{"formula": "Ge1 S2 Sb2 Te2", "sg": "R3m", "case": "Sn replacing Ge (Sn_Ge), 1 in 4", "xc": "LDA", "substitution energy E_sub [eV]": -0.3}
{"formula": "(11-20)-oriented Al1 N2 Y1 surface", "sg": "P3m1", "case": "6.9 Å film", "xc": "HSEsol", "computed band gap Eg [eV]": 2.6}
{"formula": "TiAl2", "sg": "I41/amd", "case": "(001) surface, 12.1 Å film", "xc": "EAM (force field)", "surface energy σ [J/m²]": 1.1}
{"formula": "Nb12Al2GaSn", "sg": "Fm-3", "xc": "PBEsol", "DOS within ~0.4 eV of EF [states/eV per atom]": 1.228, "ΔE_mix vs. Pm-3 Nb6AlGa and Pm-3 Nb6AlSn [meV/atom]": -0.661}